GeSi2N4 [Pm], -2.4% biaxial strain in the (100) plane; GFN1-xTB (tight binding); volume per atom 11.5 Å3/atom
TiWO5 [Amm2], -0.8% uniaxial strain along [010]; MACE-MPA-0 (machine-learned potential); E_strained − E_unstrained 0.735 meV per atom; uniaxial stress σ (positive in tension) -2.176 GPa
NbTiO4 [P-4m2], on the lattice of AlNbO4; GGA-PBEsol; density of states within about 0.2 eV of the Fermi energy 0.676 states/eV per atom; near-EF spin polarization 86.80 %; largest single-site spin moment (m_max) 0.463 μ_B
Ta3SbO10 [Pmm2], +1.2% uniaxial strain along [001]; optB88-vdW; directionally averaged hole effective mass (harmonic mean) 2.123 m0